Calculated properties

Task: estimate the DFT-PBE result for CGeSi₁₄ [No. 111] (remark: without LO-TO splitting).
Answer: highest-frequency Γ mode without LO–TO splitting 603 cm^-1